Simulation summary

α-Al2O3 in R-3c, Ca on Al's site next to Zr on Al's site, in its lowest form at each charge by r2SCAN (remark: not checked against measurements) => defect relaxation volume for q = 0 22.8 Å^3, dE_f/dε for biaxial strain in the (001) plane, tension positive, q = 0 -693 meV/%, strain derivative of the defect formation energy under uniaxial tension along [100], charge state 0 -244 meV/%